Calculated properties

r²SCAN run on Ca₄Ni₂Zn₃ [C2/m] finished: real part of the dielectric function at 633 nm = -6.8, ε″(633 nm) = 10
r²SCAN run on Ag₂Ga₅ [R3̄m] finished: real part of the dielectric function at 633 nm = -38, ε″(633 nm) = 24
r²SCAN run on Y6PtSe2S3 [C2/m] finished: real part of the dielectric function at 633 nm = -4.4, ε″(633 nm) = 6.6
r²SCAN run on Ca₅Ag₃ [P6₃/mcm] finished: real part of the dielectric function at 633 nm = -13, ε″(633 nm) = 6.0
r²SCAN run on γ''-NbNi₃ finished: real part of the dielectric function at 633 nm = 18, ε″(633 nm) = 36
r²SCAN run on Sc₂Ru₃Al [Cmmm] finished: real part of the dielectric function at 633 nm = -0.23, ε″(633 nm) = 7.6
r²SCAN run on YAgIn [P6̄2m] finished: real part of the dielectric function at 633 nm = 0.84, ε″(633 nm) = 22
r²SCAN run on Y₈GeSe₃S₃ [R3̄m] finished: real part of the dielectric function at 633 nm = -1.6, ε″(633 nm) = 6.2
r²SCAN run on YAg3 [Pmmn] finished: real part of the dielectric function at 633 nm = -5.8, ε″(633 nm) = 12
r²SCAN run on LiAuSn [P6₃/mmc] finished: real part of the dielectric function at 633 nm = -10, ε″(633 nm) = 25
r²SCAN run on SrAg₂Zn₄ [I4/mmm] finished: real part of the dielectric function at 633 nm = -5.1, ε″(633 nm) = 14
r²SCAN run on Rh₂TiIn [P4/mmm] finished: real part of the dielectric function at 633 nm = 14, ε″(633 nm) = 19
r²SCAN run on NbCo₄Zn [F4̄3m] finished: real part of the dielectric function at 633 nm = -4.3, ε″(633 nm) = 23
r²SCAN run on BaYIn [P4/nmm] finished: real part of the dielectric function at 633 nm = 3.2, ε″(633 nm) = 16
r²SCAN run on SrRu₂Al₂B [P4/mmm] finished: real part of the dielectric function at 633 nm = 4.3, ε″(633 nm) = 10
r²SCAN run on MgPd3In3 [R-3m] finished: real part of the dielectric function at 633 nm = -6.3, ε″(633 nm) = 6.5
r²SCAN run on ordered Ta₀.₄Nb₀.₆ [C2/m] finished: real part of the dielectric function at 633 nm = -2.7, ε″(633 nm) = 12
r²SCAN run on YFe2Al2C [P4/mmm] finished: real part of the dielectric function at 633 nm = 0.47, ε″(633 nm) = 14
r²SCAN run on LaScMg2 [P4/mmm] finished: real part of the dielectric function at 633 nm = -10, ε″(633 nm) = 19
r²SCAN run on W₃Ru₃Pt₂ [Pmmm] finished: real part of the dielectric function at 633 nm = -4.3, ε″(633 nm) = 40
r²SCAN run on SrZnIn [Pnma] finished: real part of the dielectric function at 633 nm = -4.1, ε″(633 nm) = 27
r2SCAN+U run on A-site-ordered BaLaMn₂O₆ finished: real part of the dielectric function at 633 nm = 1.1, ε″(633 nm) = 3.6
r²SCAN run on YAgZn₂ [Fm3̄m] finished: real part of the dielectric function at 633 nm = -7.4, ε″(633 nm) = 15
r²SCAN run on HfMo₃ [Immm] finished: real part of the dielectric function at 633 nm = -5.3, ε″(633 nm) = 33